Simulation summary

[r²SCAN ΔSCF on r²SCAN+rVV10 geometries] clean (101)-oriented anatase-type TiO2 surface, surface Ti atom (bonded to 5 O, and to O of the adsorbate; 0.7 Å below the adsorbate-free surface's top heavy atom) beside intact adsorbed EtCOOH, θ = 0.86 nm⁻² (remark: its calibration, in a metal, may not carry over; less sure for a transition metal in a compound): EB(Ti 2p3/2) (adsorbate-free surface E_vac = 0, calibrated to one experimental line) = 463.53 eV
[RPBE ΔSCF on r²SCAN+rVV10 geometries] clean (100)-oriented TiN surface, surface Ti atom (bonded to 5 N, and to Ga of the adsorbate; 0.1 Å below the adsorbate-free surface's top heavy atom) beside the adsorbed product of the step GaEt3 → GaEt2* + Et*, θ = 0.86 nm⁻² (remark: its lab check passed, but had no case like this; its calibration, in a metal, may not carry over; the product may have lower forms): BE(Ti 2p3/2) relative to the Fermi edge with single-line experimental calibration = 454.60 eV